Calculated properties

an isolated pair of neutral I and Xe atoms, lowest electronic state found, classical scattering by the repulsive part of the potential, by centre-of-mass energy by scalar-relativistic LDA (remark: not checked against measurements) → σMT(E = 100 eV) 6.52 Å², σMT(E = 300 eV) 4.00 Å², σMT(E = 1000 eV) 2.18 Å², σMT(E = 3000 eV) 1.15 Å²
an isolated pair of neutral As and Ta atoms, lowest electronic state found, classical scattering by the repulsive part of the potential, by centre-of-mass energy by scalar-relativistic LDA (remark: not checked against measurements) → σMT(E = 100 eV) 4.61 Å², σMT(E = 300 eV) 2.97 Å², σMT(E = 1000 eV) 1.68 Å², σMT(E = 3000 eV) 0.945 Å²
two-atom system of uncharged F and Rh in free space, energy: CM frame, scattering: classical, potential: repulsive part, state: lowest found by scalar-relativistic MP2 (remark: not checked against measurements) → σMT(E = 100 eV) 2.76 Å², σMT(E = 300 eV) 1.67 Å², σMT(E = 1000 eV) 0.868 Å², σMT(E = 3000 eV) 0.404 Å²
two-atom system of uncharged Ag and Lu in free space, energy: CM frame, scattering: classical, potential: repulsive part, state: lowest found by scalar-relativistic MP2 (remark: not checked against measurements) → σMT(E = 100 eV) 4.97 Å², σMT(E = 300 eV) 3.26 Å²
two-atom system of uncharged F and Mg in free space, energy: CM frame, scattering: classical, potential: repulsive part, state: lowest found by scalar-relativistic PBE0 (remark: not checked against measurements) → σMT(E = 100 eV) 2.10 Å², σMT(E = 300 eV) 1.02 Å², σMT(E = 1000 eV) 0.431 Å², σMT(E = 3000 eV) 0.169 Å²
two-atom system of uncharged Cr and Au in free space, energy: CM frame, scattering: classical, potential: repulsive part, state: lowest found by scalar-relativistic Hartree-Fock (remark: not checked against measurements) → σMT(E = 100 eV) 4.52 Å², σMT(E = 300 eV) 2.81 Å², σMT(E = 1000 eV) 1.59 Å², σMT(E = 3000 eV) 0.870 Å²
two-atom system of uncharged He and Mo in free space, energy: CM frame, scattering: classical, potential: repulsive part, state: lowest found by scalar-relativistic MP2 (remark: not checked against measurements) → σMT(E = 100 eV) 1.61 Å², σMT(E = 300 eV) 0.811 Å², σMT(E = 1000 eV) 0.325 Å², σMT(E = 3000 eV) 0.112 Å²
isolated neutral H–H atom pair, energy: CM frame, scattering: classical, potential: repulsive part, state: lowest found by scalar-relativistic MP2 (remark: not checked against measurements) → σMT(E = 100 eV) 0.0538 Å²
two-atom system of uncharged Br and Hf in free space, energy: CM frame, scattering: classical, potential: repulsive part, state: lowest found by scalar-relativistic Hartree-Fock (remark: not checked against measurements) → σMT(E = 100 eV) 5.06 Å², σMT(E = 300 eV) 3.14 Å², σMT(E = 1000 eV) 1.74 Å², σMT(E = 3000 eV) 0.969 Å²
two-atom system of uncharged P and Fe in free space, energy: CM frame, scattering: classical, potential: repulsive part, state: lowest found by scalar-relativistic MP2 (remark: not checked against measurements; far from CCSD(T), as second order isn't enough) → σMT(E = 100 eV) 2.82 Å², σMT(E = 300 eV) 1.76 Å², σMT(E = 1000 eV) 0.875 Å², σMT(E = 3000 eV) 0.403 Å²
two-atom system of uncharged Zn and Tl in free space, energy: CM frame, scattering: classical, potential: repulsive part, state: lowest found by scalar-relativistic PBE0 (remark: not checked against measurements) → σMT(E = 100 eV) 4.81 Å², σMT(E = 300 eV) 3.11 Å², σMT(E = 1000 eV) 1.74 Å², σMT(E = 3000 eV) 0.965 Å²
an isolated pair of neutral Co atoms, lowest electronic state found, classical scattering by the repulsive part of the potential, by centre-of-mass energy by scalar-relativistic PBE0 (remark: not checked against measurements) → σMT(E = 100 eV) 3.04 Å², σMT(E = 300 eV) 1.90 Å², σMT(E = 1000 eV) 1.04 Å², σMT(E = 3000 eV) 0.558 Å²
an isolated pair of neutral Sc and Pb atoms, lowest electronic state found, classical scattering by the repulsive part of the potential, by centre-of-mass energy by scalar-relativistic MP2 (remark: not checked against measurements) → σMT(E = 100 eV) 5.01 Å², σMT(E = 300 eV) 3.04 Å², σMT(E = 1000 eV) 1.63 Å², σMT(E = 3000 eV) 0.856 Å²
two-atom system of uncharged Rb and In in free space, energy: CM frame, scattering: classical, potential: repulsive part, state: lowest found by scalar-relativistic MP2 (remark: not checked against measurements) → σMT(E = 100 eV) 5.19 Å², σMT(E = 300 eV) 3.20 Å², σMT(E = 1000 eV) 1.79 Å², σMT(E = 3000 eV) 0.938 Å²
two-atom system of uncharged Ar and La in free space, energy: CM frame, scattering: classical, potential: repulsive part, state: lowest found by scalar-relativistic CCSD(T) (remark: not checked against measurements; less sure, as one determinant describes the pair poorly) → σMT(E = 100 eV) 5.03 Å², σMT(E = 300 eV) 2.94 Å², σMT(E = 1000 eV) 1.44 Å², σMT(E = 3000 eV) 0.705 Å²
two-atom system of uncharged Ag and Re in free space, energy: CM frame, scattering: classical, potential: repulsive part, state: lowest found by scalar-relativistic LDA (remark: not checked against measurements) → σMT(E = 100 eV) 5.10 Å², σMT(E = 300 eV) 3.38 Å², σMT(E = 1000 eV) 2.00 Å², σMT(E = 3000 eV) 1.14 Å²
two-atom system of uncharged S and Ta in free space, energy: CM frame, scattering: classical, potential: repulsive part, state: lowest found by scalar-relativistic ωB97M-V (remark: not checked against measurements) → σMT(E = 100 eV) 4.05 Å², σMT(E = 300 eV) 2.50 Å², σMT(E = 1000 eV) 1.32 Å², σMT(E = 3000 eV) 0.678 Å²
two-atom system of uncharged Zr and Sn in free space, energy: CM frame, scattering: classical, potential: repulsive part, state: lowest found by scalar-relativistic Hartree-Fock (remark: not checked against measurements) → σMT(E = 100 eV) 5.49 Å², σMT(E = 300 eV) 3.36 Å², σMT(E = 1000 eV) 1.86 Å², σMT(E = 3000 eV) 0.997 Å²
two-atom system of uncharged Ge and W in free space, energy: CM frame, scattering: classical, potential: repulsive part, state: lowest found by scalar-relativistic CCSD(T) (remark: not checked against measurements; less sure, as one determinant describes the pair poorly) → σMT(E = 100 eV) 4.59 Å²
two-atom system of uncharged Mn and Xe in free space, energy: CM frame, scattering: classical, potential: repulsive part, state: lowest found by scalar-relativistic r2SCAN (remark: not checked against measurements) → σMT(E = 100 eV) 4.64 Å², σMT(E = 300 eV) 2.85 Å², σMT(E = 1000 eV) 1.51 Å², σMT(E = 3000 eV) 0.791 Å²
two-atom system of uncharged Ar and Sb in free space, energy: CM frame, scattering: classical, potential: repulsive part, state: lowest found by scalar-relativistic r2SCAN (remark: not checked against measurements) → σMT(E = 100 eV) 4.71 Å², σMT(E = 300 eV) 2.75 Å², σMT(E = 1000 eV) 1.40 Å², σMT(E = 3000 eV) 0.681 Å²
two-atom system of uncharged Mn and Fe in free space, energy: CM frame, scattering: classical, potential: repulsive part, state: lowest found by scalar-relativistic ωB97M-V (remark: not checked against measurements) → σMT(E = 100 eV) 2.86 Å², σMT(E = 300 eV) 1.81 Å², σMT(E = 1000 eV) 1.00 Å², σMT(E = 3000 eV) 0.530 Å²
two-atom system of uncharged As and Pt in free space, energy: CM frame, scattering: classical, potential: repulsive part, state: lowest found by scalar-relativistic PBE0 (remark: not checked against measurements) → σMT(E = 100 eV) 4.70 Å², σMT(E = 300 eV) 3.12 Å², σMT(E = 1000 eV) 1.77 Å², σMT(E = 3000 eV) 0.984 Å²
two-atom system of uncharged Rh and Ir in free space, energy: CM frame, scattering: classical, potential: repulsive part, state: lowest found by scalar-relativistic LDA (remark: not checked against measurements) → σMT(E = 100 eV) 4.83 Å², σMT(E = 300 eV) 3.32 Å², σMT(E = 1000 eV) 2.00 Å², σMT(E = 3000 eV) 1.14 Å²